Q: What does RPBE give for interstitial O at the (11-21)[1-100] symmetric tilt grain boundary in hcp Ti (0.25 nm² of GB area per O atom, stretched perpendicular to the GB plane at 0 K, in-plane lattice parameters fixed, bicrystal of 36 sites, 5.1 Å minimum width, GBs 13 Å apart, strain measured from the undoped bicrystal length, tension taken as positive) (remark: a lower structure of the boundary may exist; the cell's two boundaries interact; the boundary hardly binds this guest, so it's unlikely to reach this coverage; a rearranged structure's, as it has already given way in part)?
A: The normal stress (at 24% strain) is 15.0 GPa, the normal stress (at 27% strain) is 15.5 GPa and the normal stress (at 30% strain) is 15.6 GPa.

Task: estimate the DFT (r2SCAN) result for fcc Cu (perfect crystal) (tensile test along the (221) normal at 0 K with fixed in-plane lattice parameters and no shear, slip prevented by using the smallest cell, tension taken as positive).
Answer: normal stress (at 30% strain) 22.4 GPa and normal stress (at 33% strain) 21.5 GPa

Q: What does RPBE give for a perfect crystal of CsCl-type NiAl (pulled normal to (112) at 0 K with the lateral lattice held and no shear, in its smallest cell, which allows no slip, tension positive)?
A: The normal stress (at 30% strain) is 23.3 GPa and the normal stress (at 33% strain) is 23.0 GPa.

Q: What does DFT (r2SCAN) give for a perfect crystal of bcc Mo (pulled normal to (332) at 0 K with the lateral lattice held and no shear, in its smallest cell, which allows no slip, tension positive)?
A: The normal stress (at 18% strain) is 38.6 GPa, the normal stress (at 21% strain) is 41.2 GPa, the normal stress (at 24% strain) is 43.0 GPa, the normal stress (at 27% strain) is 44.4 GPa, the normal stress (at 30% strain) is 45.4 GPa and the normal stress (at 33% strain) is 45.8 GPa.